Computed values

[r2SCAN and r2SCAN+rVV10] WMo₂Se₆ in P3m1, #156: low-frequency dielectric constant = 12
[r2SCAN meta-GGA] Ca2ZrSnO6 in R3, at 300 K: ω at 50% κ_ph accumulation = 75 cm^-1, ω at 90% κ_ph accumulation = 212 cm^-1
[HSE06 hybrid DFT] MgCd2S3 in Cmc21: high-frequency dielectric constant ε_∞ = 4.58, optical refractive index = 2.14, optical anisotropy Δn = 0.016, electronic zero-frequency reflectivity R(0) = 0.132, electronic polarizability α_e = 19.0 Å³ per formula unit
[r2SCAN meta-GGA] Cs₃B₆H₁₂S₄Br in P6₃mc, #186: one-dimensional rms displacement of Cs atoms at 0 K = 0.053 Å, one-dimensional rms displacement of B atoms at 0 K = 0.073 Å, one-dimensional rms displacement of H atoms at 0 K = 0.146 Å, one-dimensional rms displacement of S atoms at 0 K = 0.059 Å, one-dimensional rms displacement of Br atoms at 0 K = 0.058 Å
[r2SCAN + spin-orbit coupling] WO(P₂O₇) in Pnma, #62, negative charge carriers (e⁻): Seebeck coefficient α for a doping density of 1e+18/cm³ at 900 K = -777 μV K⁻¹, Seebeck coefficient α for a doping density of 1e+19/cm³ at 900 K = -578 μV K⁻¹, Seebeck coefficient α for a doping density of 1e+20/cm³ at 900 K = -379 μV K⁻¹, Seebeck coefficient α for a doping density of 1e+21/cm³ at 900 K = -175 μV K⁻¹
[r2SCAN+rVV10] Rb₂AgCdBr₅ in Cmc2₁, #36: F_vib including zero-point energy at 50 K = 14 meV atom⁻¹, F_vib including zero-point energy at 100 K = 4 meV atom⁻¹, F_vib including zero-point energy at 200 K = -31 meV atom⁻¹, F_vib including zero-point energy at 298 K = -78 meV atom⁻¹, F_vib including zero-point energy at 600 K = -267 meV atom⁻¹, F_vib including zero-point energy at 1000 K = -577 meV atom⁻¹
[r2SCAN meta-GGA] Sr5(PO4)3F in P63/m: wavenumber of the most intense infrared band = 1017 cm^-1, integrated molar absorption coefficient of the strongest IR band = 4411 km/mol, sum of IR intensities = 11548 km/mol, highest polar LO phonon frequency = 1106 cm^-1
[r2SCAN+U] ZnFeP₂O₇ in P1̄, #2, at T = 300 K: intragranular κ_lat along the a axis (grain size 100 nm) = 1.8 W/m-K, lattice contribution to the thermal conductivity along b within one grain of size 100 nm = 2.5 W/m-K, c-axis lattice thermal conductivity of a single 100 nm grain = 2.0 W/m-K
[r2SCAN + spin-orbit coupling] α-PbO2-type SnO2 in Pbcn, electrons: Seebeck coefficient α for a doping density of 1e+18/cm³ at room temperature = -294 μV K⁻¹, Seebeck coefficient α for a doping density of 1e+19/cm³ at room temperature = -121 μV K⁻¹, Seebeck coefficient α for a doping density of 1e+20/cm³ at room temperature = -31 μV K⁻¹
[HSE06 + spin-orbit coupling] vanadia (V₂O₅) in Cc, #9, negative charge carriers (e⁻): (S²σ/τ)_max at room temperature = 6.0 ×10¹⁰ W/(m K² s), (S²σ/τ)_max at T = 600 K = 16 ×10¹⁰ W/(m K² s), (S²σ/τ)_max at T = 900 K = 23 ×10¹⁰ W/(m K² s)
[r2SCAN+rVV10] BaSrCa₂Sb₂O in I4mm, #107: specific isochoric heat capacity c_v at T = 298 K = 0.293 J/(g K)
[r2SCAN + spin-orbit coupling] Sr3P4 in Fdd2 (remark: The undoped crystal's own electrons and holes change the coefficient by 10 μV/K or more up to 10¹⁸ per cm³ at 900 K, and the second set's often at heavier doping and lower temperature too. Those values hang on the gap, and on giving electrons and holes the same relaxation time. r2SCAN usually makes a gap too narrow. HSE06 gives these bands a gap of 1.49 eV): 600 K conductivity-to-relaxation-time ratio (undoped) = 0.00028 ×10¹⁸ per Ω m s, 900 K conductivity-to-relaxation-time ratio (undoped) = 0.017 ×10¹⁸ per Ω m s
[HSE06 + spin-orbit coupling] SrSiTeO₆ in P312, #149, p-type transport (remark: The holes are so heavy that they may hop rather than move in bands, which the calculation assumes): Seebeck coefficient α for a doping density of 1e+18/cm³ at 600 K = 889 μV K⁻¹, Seebeck coefficient α for a doping density of 1e+19/cm³ at 600 K = 691 μV K⁻¹, Seebeck coefficient α for a doping density of 1e+20/cm³ at 600 K = 492 μV K⁻¹, Seebeck coefficient α for a doping density of 1e+21/cm³ at 600 K = 294 μV K⁻¹
[r2SCAN+U] MgInCrO₄ in P4₁22, #91: one-dimensional rms displacement of Mg atoms at 0 K = 0.048 Å, one-dimensional rms displacement of In atoms at 0 K = 0.033 Å, one-dimensional rms displacement of Cr atoms at 0 K = 0.035 Å, one-dimensional rms displacement of O atoms at 0 K = 0.052 Å
[r2SCAN+rVV10] samarium oxide bromide (SmOBr) in P4/nmm, #129, at T = 300 K: intragranular κ_lat along the a axis (grain size 100 nm) = 7.1 W/m-K, lattice contribution to the thermal conductivity along b within one grain of size 100 nm = 7.1 W/m-K, c-axis lattice thermal conductivity of a single 100 nm grain = 1.2 W/m-K
[r2SCAN+U] Mg₁₄CoFeO₁₆ in P4/mmm, #123: average vibrational frequency of the magnesium atoms = 346 cm^-1, average vibrational frequency of the cobalt atoms = 225 cm^-1, average vibrational frequency of the iron atoms = 227 cm^-1, average vibrational frequency of the oxygen atoms = 440 cm^-1
[r2SCAN meta-GGA] alpha2-trititanium aluminide: shortest Ti–Ti distance = 2.81 Å, NN Ti–Al separation = 2.83 Å
[HSE06 + spin-orbit coupling] Na₂CuP in Cmcm, #63, negative charge carriers (e⁻): (PF/τ)_max (300 K, abs(S) ≥ 100 μV/K) = 4.7 ×10¹⁰ W/(m K² s), (PF/τ)_max (600 K, abs(S) ≥ 100 μV/K) = 28 ×10¹⁰ W/(m K² s)
[r2SCAN+rVV10] bismuth diselenide (BiSe₂) in C2/m, #12, at T = 300 K: intragranular κ_lat along the a axis (grain size 100 nm) = 0.80 W/m-K, lattice contribution to the thermal conductivity along b within one grain of size 100 nm = 2.5 W/m-K, c-axis lattice thermal conductivity of a single 100 nm grain = 0.87 W/m-K
[HSE06 hybrid DFT] kiddcreekite Cu₆SnWS₈: high-frequency dielectric constant ε_∞ = 6.14, optical refractive index = 2.48, optical anisotropy Δn = 0.000, electronic zero-frequency reflectivity R(0) = 0.181, electronic polarizability α_e = 47.6 Å³ per formula unit
[r2SCAN + spin-orbit coupling] TlHgAsS₃ in Cmce, #64, p-type transport: (S²σ/τ)_max at room temperature = 9.2 ×10¹⁰ W/(m K² s), (S²σ/τ)_max at T = 600 K = 21 ×10¹⁰ W/(m K² s), (S²σ/τ)_max at T = 900 K = 29 ×10¹⁰ W/(m K² s)
[HSE06 + spin-orbit coupling] Ba2PdO3 in Immm, electrons: (S²σ/τ)_max at room temperature = 15 ×10¹⁰ W/(m K² s), (S²σ/τ)_max at T = 600 K = 43 ×10¹⁰ W/(m K² s), (S²σ/τ)_max at T = 900 K = 68 ×10¹⁰ W/(m K² s)
[r2SCAN meta-GGA] strontium gallium tantalate (Sr₂GaTaO₆) in C2/m, #12, at T = 600 K: lattice thermal conductivity κ_L = 2.6 W/m-K, lattice contribution to thermal conductivity in the isotopically pure limit = 2.6 W/m-K, phonon thermal conductivity κ_ph in grains of size 100 nm = 2.5 W/m-K, lattice thermal diffusivity = 0.83 mm²/s, isochoric heat capacity per unit volume = 3.17 MJ/(m³ K), anharmonic linewidth/frequency (heat-capacity-weighted, %) = 7.0
[r2SCAN+U] SrLaMo₂O₈ in I4̄, #82: average vibrational frequency of the strontium atoms = 140 cm^-1, average vibrational frequency of the lanthanum atoms = 131 cm^-1, average vibrational frequency of the molybdenum atoms = 263 cm^-1, average vibrational frequency of the oxygen atoms = 415 cm^-1